Simulation summary

## AlPtFeHf (No. 216), neutral v_{Hf}, 32 atoms per supercell
r2SCAN+rVV10 results
near-Fermi-level density of states (DOS, window half-width ≈ 0.4 eV): 0.495 states/eV per atom
degree of spin polarisation around E_F: -2.69 %
net spin magnetization integrated over the cell: 13 Bohr magnetons
largest local magnetic moment (spin contribution): 2.599 Bohr magnetons

## Cu4AgGd (No. 216)
HSE12s results
near-Fermi-level density of states (DOS, window half-width ≈ 0.4 eV): 0.366 states/eV per atom
degree of spin polarisation around E_F: -16.15 %
largest local magnetic moment (spin contribution): 7.164 Bohr magnetons

## WNbS3Te (No. 6), neutral Te_{W}, 36 atoms per supercell
rev-vdW-DF2 results
near-Fermi-level density of states (DOS, window half-width ≈ 0.4 eV): 0.435 states/eV per atom

## Ti4MnIr (P4/mmm), Ru substituting for Ir, 1 in 4
r²SCAN results
near-Fermi-level density of states (DOS, window half-width ≈ 0.4 eV): 1.059 states/eV per atom
degree of spin polarisation around E_F: -23.37 %
largest local magnetic moment (spin contribution): 1.627 Bohr magnetons

## ZnSc2Mg (No. 99)
OFR2 results
near-Fermi-level density of states (DOS, window half-width ≈ 0.4 eV): 0.951 states/eV per atom

## Nb4Ba3O12 (No. 229), Sr_{Ba}, substitution level 1/6
HSE results
remark: doubtful
near-Fermi-level density of states (DOS, window half-width ≈ 0.4 eV): 0.149 states/eV per atom

## LaCa3Ge2 (No. 26)
vdW-DF2 results
near-Fermi-level density of states (DOS, window half-width ≈ 0.4 eV): 0.789 states/eV per atom

## Sn2NiCa2 (No. 12)
optPBE-vdW results
near-Fermi-level density of states (DOS, window half-width ≈ 0.4 eV): 0.554 states/eV per atom

## Ti3NbMn4 (Pmmm), Ta substituting for Ti (14-fold site), 1 in 12
HSEsol results
near-Fermi-level density of states (DOS, window half-width ≈ 0.4 eV): 0.757 states/eV per atom

## CoCr7 (No. 229), two solute atoms far from each other
r²SCAN results
remark: doubtful
near-Fermi-level density of states (DOS, window half-width ≈ 0.4 eV): 0.399 states/eV per atom
degree of spin polarisation around E_F: 69.23 %
net spin magnetization integrated over the cell: 6.373 Bohr magnetons
largest local magnetic moment (spin contribution): 2.527 Bohr magnetons

## In3Ir (No. 63), neutral v_{In} (12-fold site), 24 atoms per supercell
r2SCAN+SOC results
near-Fermi-level density of states (DOS, window half-width ≈ 0.4 eV): 0.413 states/eV per atom

## SnZnCu2Se2Te2 (No. 42)
GGA-PBEsol results
near-Fermi-level density of states (DOS, window half-width ≈ 0.4 eV): 0.186 states/eV per atom

## Zr3Hf4N7 (No. 12), neutral v_{Hf} (site 2 of 2), 42 atoms per supercell
GGA-PBEsol results
near-Fermi-level density of states (DOS, window half-width ≈ 0.4 eV): 0.282 states/eV per atom

## NbIr4Al5 (P4/mmm), Cd substituting for Al (site 3 of 3), 1 in 20
OFR2 results
near-Fermi-level density of states (DOS, window half-width ≈ 0.4 eV): 0.256 states/eV per atom

## TiZrSe4 (No. 10), W_{Zr}, substitution level 1/4
rVV10 results
near-Fermi-level density of states (DOS, window half-width ≈ 0.4 eV): 0.453 states/eV per atom

## Zn15Cu (No. 187), neutral v_{Zn} (site 3 of 5), 48 atoms per supercell
GGA-PBEsol results
near-Fermi-level density of states (DOS, window half-width ≈ 0.4 eV): 0.198 states/eV per atom

## PtCoWTi (No. 47)
optB88-vdW results
near-Fermi-level density of states (DOS, window half-width ≈ 0.4 eV): 0.891 states/eV per atom

## Ag3AsO4 (P-43n), Cd substituting for Ag, 1 in 12
r²SCAN results
near-Fermi-level density of states (DOS, window half-width ≈ 0.4 eV): 0.049 states/eV per atom

## WVNb2C3 (No. 160), neutral Nb_{i}, 28 atoms per supercell
HSEsol results
remark: doubtful: a label or description may not fit the structure that was computed
near-Fermi-level density of states (DOS, window half-width ≈ 0.4 eV): 0.336 states/eV per atom

## Au3InSnBi (R3), neutral H interstitial, 24-atom cell
TM results
near-Fermi-level density of states (DOS, window half-width ≈ 0.4 eV): 0.403 states/eV per atom

## AgSbTe (C2/m)
PBEsol+D3(BJ) results
near-Fermi-level density of states (DOS, window half-width ≈ 0.4 eV): 0.295 states/eV per atom

## Zn2Co4Zr3Hf (No. 5)
WC results
near-Fermi-level density of states (DOS, window half-width ≈ 0.4 eV): 0.889 states/eV per atom

## Sr3LaTaAl3O12 (Amm2), Ga substituting for Al (site 2 of 2), 1 in 6
HSE results
near-Fermi-level density of states (DOS, window half-width ≈ 0.4 eV): 0.318 states/eV per atom

## α-MoB2 (P6/mmm), Ta substituting for Mo, 1 in 8
LDA (VWN) results
near-Fermi-level density of states (DOS, window half-width ≈ 0.4 eV): 0.476 states/eV per atom